Computed values

Calculations on interstitial C next to a vacancy of Ca in CaSi [Cmcm] (in a hole beside the vacant site) with PBEsol (remark: not checked against measurements) yield a formation energy relative to that of another arrangement of the same pair of -0.18 eV, a ΔE$_{f}$ relative to the most stable C site (Ca-rich limit set by E$_{f}$ = 0 for a native defect) of 4.40 eV, a ΔE$_{f}$ relative to the most stable C site (Si-rich limit set by E$_{f}$ = 0 for a native defect) of 0.58 eV and a formation energy relative to the most stable C site, at the midpoint of the chemical potential range of 1.86 eV.